DFT results

Q: What does r2SCAN, for the best-conducting or the mean polarisation give for Li2BaY2Sc2Te6 in R-3m (remark: above a zero of ε1 at 1.75 eV that is too damped to count)?
A: The energy of the lowest plasmon for the best-conducting or the mean polarisation is 14.23 eV.

Task: estimate the linear response in r2SCAN result for ZrNb2C3 in Immm (spin-orbit: if heavy).
Answer: electron-phonon coupling λ 0.75

Q: What does r2SCAN+U give for WBO3 in R-3c?
A: The shear modulus is 73 GPa and the Young's modulus is 195 GPa.

Q: What does r²SCAN give for TiRu₂O₆ in P2₁/c?
A: The lead of the lowest order, collinear or not, over parallel spins is 102 meV per magnetic atom.